DFT results

Q: What does MACE-MPA-0 (machine-learned potential) give for CuSbAs2 (I-42d, tetragonal)?
A: The lowest optical phonon at the zone centre (negative if imaginary) is 62.22 cm⁻¹.